DFT results

When monoclinic Cs3RhF6 (C2/m) is calculated with HSE, the minimum distance from Rh to any other atom is 1.987 Å.